- In$_2$Ag$_3$Au$_4$ (C2/m): r²SCAN+rVV10 (remark: doubtful: it includes the strain energy of another functional's geometry) formation energy -0.14 eV atom⁻¹
- In2Al3As3Sb2 (Imm2), Sn substituting for Sb (next to 4 Al), 1 in 10: r2SCAN meta-GGA substitution energy 1.54 eV
- LiO$_2$Cl, sulfur at the chlorine position in a sheet, 1 in 8: HSEsol calculated widest band gap in the vicinity of the Fermi level 2.816 eV, calculated HOMO-LUMO gap 2.816 eV, cell spin magnetic moment 1 Bohr magnetons, maximum local spin moment 0.357 Bohr magnetons
- ZrSc$_5$N$_6$ (C2/m), (010)-oriented surface, 4.8 Å film: HSE06 hybrid DFT calculated bandgap energy 0.00 eV
- HgCuAgSiS$_4$ (I-4), (100)-oriented surface, 11.0 Å film: r2SCAN meta-GGA surface energy γ 0.65 J/m^2
- VCu$_2$RbS$_4$ (Ama2), potassium at the rubidium position, 1 in 4: HSE06 hybrid DFT substitution energy 0.14 eV
- In$_3$TiSc$_{12}$ (P4/mmm), neutral oxygen in an interstitial position, 32-atom cell: r2SCAN meta-GGA displacement d$_{max}$ of the most displaced host atom 0.119 Å
- CdCuAgSiTe$_4$ (I-4), gallium at the cadmium position, 1 in 5: r2SCAN meta-GGA (remark: doubtful) cell spin magnetic moment 0.250 Bohr magnetons, maximum local spin moment 0.045 Bohr magnetons